Simulation summary

Compound, Functional, Remark, Terrace diffusion hop rate per path at 25 °C [s⁻¹], Terrace diffusion hop rate per path at 100 °C [s⁻¹], Terrace diffusion hop rate per path at 250 °C [s⁻¹], Terrace diffusion hop rate per path at 400 °C [s⁻¹]
a single Fe adatom at an A step (with a square microfacet) of Co(0001), transition-state theory on r2SCAN+rVV10 with RPBE's prefactor, "this method missed its lab check on barriers; only a scale, as the barrier is under 3 kT", 1.5e+11, 2.7e+11, 5e+11, 7e+11